Crystal  Space group  Case  Method  Remark  Result
α-cristobalite SiO$_{2}$(101) surface with 4.9 F atoms per nm²  -  N atom (bonded to 2 C, and to Si of the surface) of intact adsorbed pyridine, adsorbed at an areal density of 0.61/nm²  PBEsol ΔSCF on r2SCAN+rVV10 geometries  its lab check passed, but had no case like this  N 1s core-electron binding energy (CEBE) from the adsorbate-free substrate's vacuum level on a scale anchored to one measured line 406.39 eV
Br–H bond scission of HBr* to Br* + H* over Mo(110)  -  -  harmonic transition-state theory on optB88-vdW//rev-vdW-DF2  the same calculation in rev-vdW-DF2 missed its lab check on barriers; the saddle is mainly another motion than the bond's breaking  log10 of the forward rate coefficient in s⁻¹ at 200 °C 12.8; log10 of the forward rate coefficient in s⁻¹ at 300 °C 13.0; log10 of the forward rate coefficient in s⁻¹ at 400 °C 13.1; 300 °C reverse rate constant per site at unit coverages, log10(k/s⁻¹) -8.6; base-10 logarithm of the reactive sticking coefficient at 300 °C 0.0
N on O's site in amorphous In2O3  -  at an O site originally bonded to In at 2.17 Å, In at 2.18 Å, In at 2.29 Å, In at 2.37 Å  DD-PBE0  a learned potential made the glass; not checked against measurements, and a related check on crystals missed; one site in one model  (+1/−1) transition level below the conduction band 0.07 eV; (+1/−1) transition level above the valence band 2.53 eV
Ag  Fm$\bar{3}$m  slip by 1/2[110] on the (001) plane  PBEsol on r2SCAN geometries  not checked against measurements  γ$_{usf}$ with in-plane atomic positions held fixed and relaxation along the plane normal 531 mJ/m²
Mo2N  I41/amd  Cu migration by the vacancy mechanism, on Mo's site, paired with a vacancy of Mo  PBEsol on r2SCAN geometries  the same calculation in r2SCAN missed its lab check; the host's order may not be its lowest; the perfect host can distort, which makes this less sure; may not be converged with the cell's size  extrinsic diffusion activation energy (fixed vacancy concentration) 2.82 eV
monoclinic HfO$_{2}$  P2$_{1}$/c  oxygen self-interstitial (O$_\text{i}$), charge +1, spin 1/2, about C1 symmetry, nucleus: O with 1 O at 1.38 Å and 3 Hf at 2.17 to 2.34 Å, 1.38 Å from the atom with the most spin  hybrid DFT (HSE06)  -  site-projected net spin of p character (PAW sphere) 0.117 electrons
C at a (10$\bar{1}$2)[1$\bar{2}$10] STGB in hcp Ru  -  interstitial site, solute coverage 1.46 atoms/nm²  PBEsol + Landauer transport  the same calculation in r2SCAN missed its lab check on pure metals' clean boundaries; may not be converged  solute-induced increase in specific grain boundary resistance -0.024 fΩ m²; resistance–area product (RA) 0.521 fΩ m²; electron reflection coefficient R (mean) 47.4 %; G/A (Landauer) 0.9112 ×10¹⁵ S/m²
gas-phase reaction TiCp2H2 → TiCp2H + H  -  -  a collision-limit estimate on PBE0-D3(BJ)  not checked against measurements  log10 of an upper bound on the high-pressure rate constant in s⁻¹ at 200 °C -6.5; log10 of an upper bound on the high-pressure rate constant in s⁻¹ at 300 °C -2.5; log10 of an upper bound on the high-pressure rate constant in s⁻¹ at 400 °C 0.3
low-density amorphous InGaZnO$_{4}$ (4.75 g/cm³)  -  In atom (neighbours O at 2.05, 2.11, 2.12, 2.16 and 2.23 Å; nearest metal In at 3.28 Å; 4.94 Å from the defect) at an O vacancy (charge +1; the missing O was bonded to 1 In and 2 Zn; nearest metals In at 1.9 Å, Zn at 2.4 Å, Zn at 2.7 Å, Ga at 3.2 Å and Ga at 3.4 Å)  DFT (r2SCAN)  not checked against measurements; a learned potential made the glass; this method's Ga and In couplings were 30 to 70% too small in two measured radicals; the isotropic part lacks core polarization; this form is never the stable one in HSE06  Fermi contact term for ¹¹⁵In 185 MHz; smallest-magnitude principal value of the ¹¹⁵In hyperfine tensor 184 MHz; ¹¹⁵In hyperfine coupling tensor principal component (intermediate in magnitude) 184 MHz; largest-magnitude eigenvalue of the In-115 hyperfine matrix 186 MHz
pristine NiAl (110) facet  -  C atom (bonded to 3 F and C; one of 2 alike) of intact adsorbed hexafluoroacetylacetone (enol), adsorbed at an areal density of 1.08/nm²  r2SCAN ΔSCF on r2SCAN+rVV10 geometries  not checked against measurements  core-level C 1s binding-energy shift (relative to C bonded to 3 F and C in gaseous Hhfac, 1.34, 1.34, 1.34 and 1.52 Å from its heavy neighbours, after adding the adsorbate-free surface's work function) -2.70 eV; initial-state part of the C 1s shift (relative to C bonded to 3 F and C in gaseous Hhfac, 1.34, 1.34, 1.34 and 1.52 Å from its heavy neighbours, after adding the adsorbate-free surface's work function) -0.47 eV; final-state (screening) part of the C 1s shift (relative to C bonded to 3 F and C in gaseous Hhfac, 1.34, 1.34, 1.34 and 1.52 Å from its heavy neighbours, after adding the adsorbate-free surface's work function) -2.23 eV
amorphous Al2O3 with 7.2 F per nm²  -  ligand transfer F* + HCl → Cl* + HF, which hands Cl to a top Al atom (originally bonded to 2 O and 2 F), 1.11 nm² cell  HSE06-D3(BJ)//r2SCAN+rVV10  r2SCAN+rVV10 missed its lab check on barriers; a lower path may exist; one patch of a glass that a learned potential made; the barrier may be largely the molecule's release from another site; the surface is metastable, as it has a lower form  E$_{a}$ from the adsorbed state 0.73 eV; saddle-point energy relative to the separated reactants 0.14 eV; barrier for the reverse step, starting from the adsorbed products 0.39 eV; effective barrier including desorption, defined as the largest rise from any state to a later state 0.73 eV
the reaction Al(CH3)3I* + TiI3* → Al(CH3)2I* + Ti(CH3)I3* on Al-terminated γ-TiAl(110)  -  -  RPBE//rev-vdW-DF2  the saddle is only one stage's, and another may be higher; a lower minimum lies just before the saddle; DFT didn't follow the whole path; a reactant or product has no intact minimum  energy barrier measured from the isolated adsorbed reactants 0.44 eV